At the r2SCAN level, SrGeV2O8 [C2/c] shows an rms displacement of Sr along the a axis at 298 K of 0.091 Å, an rms vibrational amplitude of Sr in the b direction at 298 K of 0.096 Å, a u_rms,∥c(Sr, 298 K) of 0.114 Å, an rms displacement of Ge along the a axis at 298 K of 0.074 Å, an rms vibrational amplitude of Ge in the b direction at 298 K of 0.063 Å and a u_rms,∥c(Ge, 298 K) of 0.073 Å.